Relaxed structures from a DFT study of interstitial Hf at the 90° Shockley partial in Si (Fd-3m)

They can include metastable forms and reference structures, such as a clean host or a free molecule. Learned potentials proposed many of the starting structures, and made any amorphous part.

The defect in the dipole's cell (HfSi576), relaxed in r2SCAN:
577
Lattice="18.8433 -18.9121 -0.0004 21.0148 18.9121 -0.0003 0 0 15.3992" pbc="T T T"
Si 16.448 -13.005 0.032
Si 23.091 -12.979 0.043
Si 18.664 -12.211 0.031
Si 25.265 -12.135 0.042
Si 11.929 -9.858 0.022
Si 25.247 -9.793 0.001
Si 7.479 -6.654 0.042
Si 9.71 -5.79 0.04
Si 35.849 0.381 0.038
Si 30.652 3.427 0.023
Si 30.697 5.826 0.012
Si 32.936 6.655 0.025
Si 26.254 9.061 0.003
Si 28.494 9.86 0.025
Si 15.195 12.149 0.035
Si 21.767 12.202 0.023
Si 17.383 12.941 0.003
Si 23.979 12.998 0.036
Si 17.309 15.275 0.017
Si 21.01 -16.148 0.082
Si 16.539 -15.366 0.065
Si 9.7 -3.373 0.062
Si 32.033 -2.924 0.102
Si 5.078 -2.746 0.093
Si 38.063 -0.409 0.08
Si 35.344 2.717 0.064
Si 8.644 2.901 0.128
Si 4.343 3.577 0.092
Si 23.884 15.357 0.069
Si 19.463 16.138 0.052
Si 4.743 -0.391 0.242
Si 2.487 0.405 0.16
Si 9.091 0.623 0.525
Si 32.608 -0.598 0.711
Si 11.357 0.629 1.427
Si 15.734 -0.401 1.705
Si 26.442 -3.559 1.845
Si 13.15 -3.478 1.826
Si 15.448 -2.747 1.83
Si 34.716 -0.601 1.819
Si 22.343 -0.39 1.825
Si 17.993 0.386 1.779
Si 24.57 0.42 1.817
Si 18.277 2.734 1.833
Si 11.771 2.911 1.789
Si 13.985 3.595 1.813
Si 13.043 -13.086 1.948
Si 15.278 -12.252 1.945
Si 15.277 -9.871 1.919
Si 21.949 -9.845 1.923
Si 28.522 -9.789 1.881
Si 17.511 -9.077 1.915
Si 10.813 -9.03 1.947
Si 24.145 -9.03 1.92
Si 30.755 -6.78 1.902
Si 17.551 -6.71 1.882
Si 24.172 -6.686 1.888
Si 13.086 -5.859 1.877
Si 19.784 -5.915 1.882
Si 26.379 -5.899 1.876
Si 19.892 -3.556 1.851
Si 28.629 -2.771 1.878
Si 22.124 -2.745 1.855
Si 28.7 -0.35 1.898
Si 24.939 2.758 1.871
Si 20.512 3.541 1.853
Si 27.234 3.51 1.879
Si 14.05 5.934 1.853
Si 20.629 5.899 1.881
Si 27.32 5.882 1.91
Si 16.26 6.69 1.876
Si 22.86 6.697 1.893
Si 9.685 6.805 1.868
Si 16.29 9.032 1.912
Si 22.902 9.059 1.92
Si 11.905 9.812 1.877
Si 18.488 9.833 1.916
Si 25.132 9.85 1.931
Si 18.462 12.183 1.947
Si 17.688 -16.156 1.989
Si 19.886 -15.355 1.997
Si 19.783 -13 1.96
Si 21.981 -12.199 1.961
Si 10.83 -6.625 1.953
Si 32.947 -6.03 1.987
Si 6.325 -5.885 1.972
Si 6.255 -3.513 2.006
Si 35.089 -2.907 1.964
Si 8.474 -2.648 2.022
Si 31.746 2.668 1.987
Si 5.438 2.771 2.026
Si 34.072 3.419 1.961
Si 7.565 3.667 2.039
Si 7.507 5.999 1.972
Si 29.583 6.637 1.95
Si 29.606 9.037 1.952
Si 25.114 12.219 1.957
Si 20.655 12.988 1.954
Si 20.556 15.343 1.983
Si 22.747 16.148 2
Si 32.917 -3.709 2.089
Si 1.419 -0.405 2.08
Si 39.021 0.396 2.05
Si 5.813 0.424 2.189
Si 31.055 0.416 2.201
Si 8.09 -0.31 2.382
Si 12.371 -0.305 3.424
Si 14.662 0.402 3.606
Si 12.029 -2.649 3.743
Si 19.049 -0.409 3.723
Si 14.99 2.746 3.731
Si 10.769 3.761 3.739
Si 18.627 -9.861 3.843
Si 25.226 -9.82 3.849
Si 14.165 -9.059 3.84
Si 20.843 -9.064 3.842
Si 27.423 -9.041 3.808
Si 14.198 -6.677 3.806
Si 20.876 -6.706 3.81
Si 27.423 -6.72 3.8
Si 29.637 -6.027 3.795
Si 16.451 -5.911 3.801
Si 23.089 -5.901 3.81
Si 29.648 -3.718 3.774
Si 16.549 -3.548 3.763
Si 23.184 -3.548 3.784
Si 18.808 -2.762 3.773
Si 25.4 -2.755 3.777
Si 25.561 -0.4 3.756
Si 21.289 0.405 3.752
Si 27.759 0.416 3.818
Si 28.321 2.729 3.836
Si 21.589 2.754 3.782
Si 17.215 3.526 3.761
Si 23.845 3.555 3.797
Si 17.325 5.881 3.795
Si 23.961 5.916 3.821
Si 10.776 6.067 3.782
Si 12.995 6.741 3.782
Si 19.54 6.684 3.809
Si 26.211 6.694 3.836
Si 19.581 9.04 3.838
Si 13.003 9.063 3.806
Si 15.209 9.808 3.847
Si 21.793 9.842 3.848
Si 21.006 -16.154 3.928
Si 16.509 -15.384 3.893
Si 16.429 -13.018 3.872
Si 23.082 -12.991 3.891
Si 18.65 -12.223 3.875
Si 25.254 -12.154 3.89
Si 11.928 -9.86 3.867
Si 7.48 -6.653 3.893
Si 9.711 -5.789 3.89
Si 9.702 -3.373 3.912
Si 5.08 -2.748 3.941
Si 37.846 -0.421 3.916
Si 35.505 0.341 3.885
Si 35.295 2.715 3.879
Si 30.657 3.43 3.938
Si 4.338 3.569 3.94
Si 30.692 5.829 3.903
Si 32.937 6.65 3.876
Si 26.252 9.069 3.858
Si 28.494 9.862 3.879
Si 15.191 12.135 3.902
Si 21.768 12.201 3.875
Si 17.364 12.961 3.884
Si 23.98 12.997 3.885
Si 17.285 15.305 3.935
Si 23.886 15.355 3.917
Si 19.44 16.149 3.909
Si 31.768 -2.839 3.966
Si 2.498 0.403 4.001
Si 8.643 2.901 3.977
Si 4.751 -0.392 4.088
Si 31.141 -0.587 4.36
Si 9.091 0.622 4.374
Si 11.356 0.629 5.277
Si 28.981 -0.645 5.457
Si 15.731 -0.401 5.562
Si 17.988 0.386 5.642
Si 11.769 2.912 5.639
Si 28.519 -9.791 5.73
Si 30.733 -6.775 5.727
Si 17.558 -6.701 5.732
Si 24.153 -6.706 5.74
Si 13.088 -5.86 5.727
Si 19.791 -5.91 5.733
Si 26.356 -5.939 5.727
Si 19.895 -3.552 5.704
Si 26.404 -3.608 5.707
Si 13.151 -3.479 5.677
Si 28.611 -2.93 5.694
Si 15.45 -2.748 5.683
Si 22.127 -2.745 5.711
Si 22.341 -0.391 5.688
Si 24.569 0.419 5.694
Si 18.275 2.733 5.687
Si 24.931 2.762 5.728
Si 20.509 3.542 5.709
Si 13.983 3.595 5.664
Si 14.048 5.934 5.704
Si 20.628 5.899 5.734
Si 16.261 6.682 5.725
Si 22.858 6.699 5.749
Si 9.684 6.804 5.719
Si 11.901 9.819 5.726
Si 17.672 -16.156 5.821
Si 19.874 -15.36 5.837
Si 13.084 -13.026 5.803
Si 19.774 -13.004 5.805
Si 15.311 -12.22 5.796
Si 21.974 -12.207 5.808
Si 21.939 -9.854 5.772
Si 15.291 -9.848 5.769
Si 17.523 -9.064 5.765
Si 10.816 -9.031 5.798
Si 24.135 -9.047 5.77
Si 10.832 -6.626 5.803
Si 32.915 -5.978 5.803
Si 6.327 -5.885 5.823
Si 34.989 -2.775 5.833
Si 38.978 0.394 5.83
Si 27.221 3.533 5.758
Si 34.165 3.512 5.819
Si 27.315 5.9 5.769
Si 7.505 5.997 5.822
Si 29.58 6.65 5.821
Si 16.293 9.02 5.761
Si 29.605 9.047 5.81
Si 22.902 9.061 5.772
Si 18.489 9.828 5.767
Si 25.13 9.855 5.785
Si 18.465 12.177 5.798
Si 25.114 12.223 5.808
Si 20.654 12.994 5.799
Si 20.559 15.352 5.828
Si 22.749 16.151 5.842
Si 32.851 -3.641 5.865
Si 6.256 -3.513 5.855
Si 8.475 -2.648 5.871
Si 1.39 -0.405 5.886
Si 34.568 -0.433 5.917
Si 31.932 2.68 5.856
Si 5.437 2.77 5.875
Si 7.564 3.665 5.889
Si 5.813 0.424 6.038
Si 32.287 0.337 6.15
Si 8.091 -0.31 6.233
Si 12.367 -0.306 7.275
Si 28.023 0.319 7.42
Si 25.73 -0.394 7.545
Si 14.657 0.402 7.458
Si 29.653 -3.743 7.631
Si 16.553 -3.546 7.616
Si 23.202 -3.533 7.64
Si 18.815 -2.76 7.629
Si 25.423 -2.741 7.631
Si 12.028 -2.649 7.592
Si 19.059 -0.408 7.581
Si 21.304 0.403 7.617
Si 14.987 2.747 7.583
Si 28.383 2.671 7.637
Si 21.59 2.753 7.637
Si 17.212 3.526 7.613
Si 10.768 3.764 7.59
Si 17.323 5.879 7.647
Si 10.776 6.069 7.633
Si 12.994 6.748 7.633
Si 16.553 -15.353 7.75
Si 16.455 -12.993 7.725
Si 23.078 -12.993 7.74
Si 18.67 -12.206 7.727
Si 25.251 -12.156 7.741
Si 11.931 -9.854 7.721
Si 18.639 -9.846 7.696
Si 25.224 -9.823 7.7
Si 14.171 -9.055 7.692
Si 20.853 -9.052 7.694
Si 27.421 -9.044 7.661
Si 7.481 -6.651 7.746
Si 14.201 -6.673 7.658
Si 20.886 -6.694 7.664
Si 27.427 -6.725 7.654
Si 29.647 -6.046 7.652
Si 16.455 -5.909 7.654
Si 23.1 -5.889 7.664
Si 9.712 -5.79 7.74
Si 35.357 2.757 7.748
Si 23.847 3.554 7.657
Si 30.713 5.804 7.743
Si 23.962 5.915 7.675
Si 19.537 6.684 7.661
Si 26.21 6.701 7.693
Si 32.949 6.658 7.731
Si 19.581 9.04 7.687
Si 13 9.07 7.654
Si 26.252 9.074 7.711
Si 15.205 9.82 7.677
Si 21.791 9.846 7.698
Si 28.495 9.865 7.736
Si 15.183 12.151 7.707
Si 21.768 12.206 7.721
Si 17.358 12.983 7.711
Si 23.979 13.002 7.734
Si 17.27 15.335 7.737
Si 19.441 16.153 7.749
Si 20.996 -16.154 7.771
Si 9.702 -3.374 7.761
Si 31.788 -2.883 7.81
Si 5.08 -2.744 7.787
Si 37.975 -0.4 7.782
Si 2.467 0.399 7.828
Si 35.735 0.405 7.768
Si 8.643 2.903 7.827
Si 30.721 3.39 7.764
Si 4.332 3.566 7.786
Si 23.887 15.361 7.763
Si 4.731 -0.39 7.924
Si 31.337 -0.6 8.175
Si 9.093 0.625 8.223
Si 11.355 0.631 9.127
Si 29.099 -0.584 9.247
Si 15.729 -0.401 9.411
Si 13.149 -3.478 9.527
Si 28.676 -2.871 9.538
Si 15.447 -2.748 9.532
Si 22.423 -0.389 9.522
Si 17.986 0.387 9.492
Si 24.693 0.403 9.507
Si 18.273 2.734 9.538
Si 11.769 2.914 9.489
Si 13.982 3.6 9.514
Si 15.324 -12.21 9.649
Si 15.299 -9.84 9.622
Si 21.951 -9.842 9.625
Si 28.522 -9.787 9.583
Si 17.531 -9.057 9.618
Si 24.148 -9.03 9.622
Si 30.745 -6.77 9.586
Si 17.566 -6.694 9.585
Si 24.175 -6.685 9.593
Si 32.943 -6.012 9.637
Si 13.088 -5.86 9.578
Si 19.801 -5.903 9.587
Si 26.381 -5.908 9.578
Si 26.458 -3.568 9.56
Si 19.912 -3.545 9.559
Si 22.152 -2.738 9.568
Si 24.969 2.753 9.567
Si 20.508 3.541 9.559
Si 27.266 3.499 9.567
Si 14.047 5.94 9.554
Si 20.627 5.897 9.582
Si 27.333 5.876 9.601
Si 16.258 6.692 9.571
Si 22.856 6.7 9.599
Si 9.683 6.808 9.571
Si 16.288 9.033 9.598
Si 22.901 9.062 9.62
Si 11.904 9.823 9.583
Si 18.486 9.838 9.609
Si 25.128 9.858 9.635
Si 18.461 12.19 9.63
Si 20.655 12.996 9.646
Si 17.694 -16.144 9.684
Si 19.891 -15.349 9.693
Si 13.099 -13.015 9.658
Si 19.787 -12.993 9.659
Si 21.985 -12.196 9.66
Si 10.817 -9.031 9.65
Si 10.831 -6.625 9.654
Si 6.324 -5.878 9.671
Si 32.914 -3.692 9.678
Si 6.254 -3.508 9.703
Si 35.033 -2.779 9.664
Si 8.474 -2.647 9.72
Si 34.738 -0.419 9.715
Si 39.038 0.409 9.715
Si 31.98 2.659 9.701
Si 5.433 2.772 9.723
Si 34.192 3.528 9.675
Si 7.561 3.667 9.738
Si 7.505 5.999 9.673
Si 29.597 6.627 9.664
Si 29.612 9.033 9.658
Si 25.113 12.226 9.657
Si 20.561 15.352 9.668
Si 22.752 16.153 9.691
Si 1.427 -0.399 9.757
Si 32.517 0.337 9.912
Si 5.807 0.424 9.876
Si 8.086 -0.309 10.075
Si 12.365 -0.305 11.125
Si 28.084 0.351 11.245
Si 14.655 0.403 11.307
Si 12.026 -2.649 11.442
Si 19.077 -0.407 11.416
Si 25.789 -0.39 11.42
Si 21.332 0.401 11.44
Si 14.987 2.747 11.431
Si 10.767 3.764 11.44
Si 18.644 -9.842 11.548
Si 14.171 -9.054 11.544
Si 20.86 -9.047 11.546
Si 27.43 -9.024 11.512
Si 14.201 -6.673 11.508
Si 20.898 -6.689 11.517
Si 27.443 -6.699 11.507
Si 29.657 -5.998 11.5
Si 16.454 -5.907 11.503
Si 23.116 -5.88 11.518
Si 29.704 -3.682 11.487
Si 16.552 -3.545 11.463
Si 23.233 -3.526 11.497
Si 18.813 -2.758 11.473
Si 25.467 -2.73 11.494
Si 28.395 2.688 11.485
Si 21.601 2.752 11.478
Si 17.209 3.533 11.462
Si 23.86 3.545 11.491
Si 17.32 5.888 11.494
Si 23.966 5.908 11.517
Si 10.776 6.07 11.483
Si 12.994 6.749 11.486
Si 19.537 6.685 11.506
Si 26.217 6.684 11.527
Si 19.58 9.039 11.528
Si 13.002 9.073 11.508
Si 15.212 9.813 11.529
Si 21.791 9.845 11.545
Si 21.008 -16.148 11.628
Si 16.559 -15.351 11.608
Si 16.46 -12.991 11.58
Si 23.086 -12.984 11.592
Si 18.675 -12.202 11.58
Si 25.258 -12.145 11.592
Si 11.933 -9.856 11.573
Si 25.235 -9.809 11.552
Si 7.478 -6.649 11.59
Si 9.71 -5.788 11.59
Si 9.699 -3.372 11.612
Si 31.879 -2.928 11.612
Si 5.08 -2.745 11.639
Si 35.76 0.4 11.637
Si 35.364 2.752 11.608
Si 30.742 3.354 11.614
Si 4.34 3.574 11.64
Si 30.727 5.782 11.592
Si 32.954 6.656 11.583
Si 26.254 9.064 11.552
Si 28.492 9.868 11.574
Si 15.201 12.14 11.555
Si 21.768 12.204 11.568
Si 17.372 12.977 11.558
Si 23.979 13 11.584
Si 17.297 15.327 11.574
Si 23.887 15.359 11.613
Si 19.462 16.152 11.599
Si 38.001 -0.4 11.651
Si 2.509 0.409 11.686
Si 8.64 2.903 11.676
Si 31.571 -0.629 11.84
Si 4.756 -0.388 11.779
Si 9.082 0.623 12.073
Si 29.469 -0.43 12.915
Si 11.349 0.629 12.977
Si 15.735 -0.4 13.254
Si 17.995 0.388 13.327
Si 24.674 0.402 13.35
Si 11.767 2.911 13.338
Si 28.526 -9.78 13.431
Si 30.762 -6.751 13.419
Si 17.561 -6.698 13.432
Si 24.199 -6.663 13.448
Si 13.087 -5.859 13.428
Si 19.794 -5.906 13.433
Si 26.411 -5.863 13.432
Si 13.15 -3.478 13.376
Si 19.903 -3.548 13.401
Si 26.525 -3.513 13.434
Si 15.448 -2.746 13.38
Si 22.139 -2.739 13.404
Si 28.742 -2.734 13.38
Si 22.409 -0.391 13.361
Si 18.278 2.737 13.382
Si 24.962 2.75 13.412
Si 20.513 3.542 13.402
Si 27.252 3.495 13.412
Si 13.982 3.595 13.363
Si 14.049 5.934 13.403
Si 20.629 5.9 13.429
Si 27.329 5.875 13.446
Si 16.258 6.693 13.425
Si 22.86 6.697 13.443
Si 9.687 6.812 13.421
Si 11.905 9.835 13.434
Si 17.697 -16.145 13.541
Si 19.893 -15.345 13.549
Si 13.092 -13.033 13.511
Si 19.791 -12.989 13.512
Si 15.316 -12.22 13.501
Si 21.99 -12.188 13.512
Si 15.294 -9.847 13.472
Si 21.961 -9.832 13.476
Si 17.526 -9.061 13.467
Si 10.815 -9.029 13.498
Si 24.16 -9.012 13.473
Si 10.831 -6.624 13.503
Si 32.967 -6.028 13.493
Si 6.324 -5.883 13.522
Si 32.957 -3.714 13.514
Si 35.07 -2.796 13.51
Si 34.175 3.501 13.532
Si 7.509 6.003 13.523
Si 29.585 6.647 13.486
Si 16.289 9.034 13.456
Si 29.606 9.044 13.494
Si 22.901 9.059 13.468
Si 18.491 9.824 13.455
Si 25.131 9.85 13.481
Si 18.471 12.17 13.472
Si 25.113 12.22 13.506
Si 20.66 12.988 13.496
Si 20.568 15.343 13.521
Si 22.757 16.15 13.543
Si 6.252 -3.511 13.555
Si 8.471 -2.647 13.572
Si 1.459 -0.399 13.602
Si 34.745 -0.441 13.57
Si 39.088 0.414 13.557
Si 31.955 2.626 13.587
Si 5.438 2.774 13.576
Si 7.565 3.669 13.59
Si 5.806 0.426 13.74
Si 32.451 0.286 13.829
Si 8.085 -0.309 13.933
Si 12.369 -0.306 14.971
Si 14.661 0.402 15.153
Si 27.854 0.369 15.217
Si 16.551 -3.547 15.311
Si 23.197 -3.54 15.333
Si 18.811 -2.76 15.319
Si 25.408 -2.736 15.328
Si 12.027 -2.649 15.291
Hf 30.127 -1.034 15.299
Si 19.067 -0.408 15.26
Si 25.65 -0.397 15.317
Si 21.314 0.403 15.28
Si 14.99 2.746 15.279
Si 28.336 2.684 15.349
Si 21.597 2.752 15.326
Si 17.213 3.53 15.309
Si 23.855 3.548 15.337
Si 10.769 3.762 15.289
Si 17.323 5.885 15.345
Si 10.778 6.068 15.331
Si 12.996 6.744 15.332
Si 18.635 -9.852 15.396
Si 14.166 -9.057 15.392
Si 20.85 -9.055 15.394
Si 27.45 -9.002 15.36
Si 14.199 -6.675 15.357
Si 20.884 -6.699 15.362
Si 27.472 -6.665 15.356
Si 29.716 -5.986 15.362
Si 16.451 -5.91 15.351
Si 23.096 -5.891 15.362
Si 29.696 -3.649 15.364
Si 23.966 5.91 15.365
Si 19.539 6.687 15.358
Si 26.218 6.683 15.376
Si 19.579 9.043 15.385
Si 13.005 9.066 15.353
Si 15.21 9.819 15.391
Si 21.792 9.843 15.396
